[r2SCAN-D4//ωB97X-D3(BJ)] gas-phase silylation reaction MoOCl3 + SiH2Cl2 → MoO(SiHCl2)Cl2 + HCl (remark: not checked against measurements): ΔH of reaction at 298 K = 68.2 kJ/mol
[ωB97M-V//ωB97X-D3(BJ)] gas-phase abstraction Si(CH3)3(N(CH3)2) + Cl → Si(CH3)3(N(CH2)(CH3)) + HCl: ΔH of reaction at 298 K = -54.1 kJ/mol, molar Gibbs energy change on reaction at 100 °C and a pressure of 1 bar = -66.1 kJ/mol, molar Gibbs energy change on reaction at 200 °C and a pressure of 1 bar = -69.6 kJ/mol, molar Gibbs energy change on reaction at 300 °C and a pressure of 1 bar = -73.2 kJ/mol, molar Gibbs energy change on reaction at 400 °C and a pressure of 1 bar = -76.9 kJ/mol
[r2SCAN-D4//ωB97X-D3(BJ)] the gas-phase ligand exchange RuCl4 + Zn(C2H5)2 → Ru(C2H5)Cl3 + Zn(C2H5)Cl (remark: not checked against measurements; a ground state's spin is unsure): ΔH of reaction at 298 K = -140.8 kJ/mol
[ωB97M-V//ωB97X-D3(BJ)] the gas-phase ligand exchange GeH4 + TiCl4 → GeH3Cl + TiHCl3 (remark: not checked against measurements): ΔH of reaction at 298 K = 94.7 kJ/mol, molar Gibbs energy change on reaction at 100 °C and a pressure of 1 bar = 83.0 kJ/mol, molar Gibbs energy change on reaction at 200 °C and a pressure of 1 bar = 79.7 kJ/mol, molar Gibbs energy change on reaction at 300 °C and a pressure of 1 bar = 76.4 kJ/mol, molar Gibbs energy change on reaction at 400 °C and a pressure of 1 bar = 73.1 kJ/mol
[CCSD(T)//ωB97X-D3(BJ)] gas-phase oxidative addition Rh(EtCp) + HBr → RhH(EtCp)Br (remark: the same calculation in ωB97M-V missed its lab check on transition metals' reaction enthalpies): ΔH of reaction at 298 K = -249.6 kJ/mol
[r2SCAN-D4//ωB97X-D3(BJ)] gas-phase protolysis WH2Cp2 + CH3CH2OH → WH2(CH3CH2O)Cp + CpH (remark: the same calculation in ωB97M-V missed its lab check on transition metals' reaction enthalpies): ΔH of reaction at 298 K = 110.7 kJ/mol
[PBE0-D3(BJ)//ωB97X-D3(BJ)] gas-phase ligand exchange between Si(OCH3)4 and Zn(C2H5)2 to form Si(CH2CH3)(OCH3)3 and Zn(C2H5)(CH3O) (remark: not checked against measurements): ΔH of reaction at 298 K = 43.4 kJ/mol
[ωB97M-V//ωB97X-D3(BJ)] gas-phase protolysis Ru(CH2CHCH2)2(cod) + CH3OH → Ru(CH2CHCH2)(CH3O)(cod) + CH3CHCH2, cod: 1,5-cyclooctadiene (remark: this method missed its lab check on transition metals' reaction enthalpies): ΔH of reaction at 298 K = 57.1 kJ/mol, molar Gibbs energy change on reaction at 100 °C and a pressure of 1 bar = 46.9 kJ/mol, molar Gibbs energy change on reaction at 200 °C and a pressure of 1 bar = 44.4 kJ/mol, molar Gibbs energy change on reaction at 300 °C and a pressure of 1 bar = 41.9 kJ/mol, molar Gibbs energy change on reaction at 400 °C and a pressure of 1 bar = 39.4 kJ/mol
[PBE0-D3(BJ)//ωB97X-D3(BJ)] gas-phase ligand exchange between WHCl4 and SiH4 to form WH2Cl3 and SiH3Cl (remark: not checked against measurements; a structure keeps a stray imaginary mode; strong spin-orbit coupling is left out): ΔH of reaction at 298 K = -8.2 kJ/mol
[PW6B95-D3(BJ)//ωB97X-D3(BJ)] the gas-phase ligand exchange MoH2Cl3 + BH3 → MoH3Cl2 + BH2Cl (remark: not checked against measurements): ΔH of reaction at 298 K = 2.9 kJ/mol
[r2SCAN+rVV10//PBE0-D3(BJ)] gas-phase reaction IrCl3 → IrCl2 + Cl (remark: not checked against measurements; spin-orbit coupling is treated only roughly): molar reaction enthalpy at 298 K = 267.4 kJ/mol
[CCSD(T)//ωB97X-D3(BJ)] BBr3 + (CH3)3CNH2 → BBr2NHC(CH3)3 + HBr (gas-phase protonolysis): ΔH of reaction at 298 K = -70.5 kJ/mol
[PW6B95-D3(BJ)//ωB97X-D3(BJ)] gas-phase ligand exchange between ScBr3 and In(CH3)3 to form Sc(CH3)Br2 and In(CH3)2Br (remark: not checked against measurements): ΔH of reaction at 298 K = 37.3 kJ/mol
[ωB97M-V//ωB97X-D3(BJ)] gas-phase ligand exchange between TaH2(CH3O)3 and AlH3 to form TaH3(CH3O)2 and AlH2(CH3O) (remark: not checked against measurements): ΔH of reaction at 298 K = 1.8 kJ/mol, molar Gibbs energy change on reaction at 100 °C and a pressure of 1 bar = -8.9 kJ/mol, molar Gibbs energy change on reaction at 200 °C and a pressure of 1 bar = -11.9 kJ/mol, molar Gibbs energy change on reaction at 300 °C and a pressure of 1 bar = -14.8 kJ/mol, molar Gibbs energy change on reaction at 400 °C and a pressure of 1 bar = -17.8 kJ/mol
[PBE0-D3(BJ)//ωB97X-D3(BJ)] gas-phase reaction of NbI5 with CH3CH(CH3)OH to form Nb(CH3CH(CH3)O)I4 by proton transfer and HI elimination (remark: the same calculation in ωB97M-V missed its lab check on transition metals' reaction enthalpies): ΔH of reaction at 298 K = -46.5 kJ/mol
[CCSD(T)//ωB97X-D3(BJ)] gas-phase reaction of MoO2I2 with HN(CH3)2 giving MoO2(N(CH3)2)I and HI (remark: the same calculation in ωB97M-V missed its lab check on transition metals' reaction enthalpies): ΔH of reaction at 298 K = 9.6 kJ/mol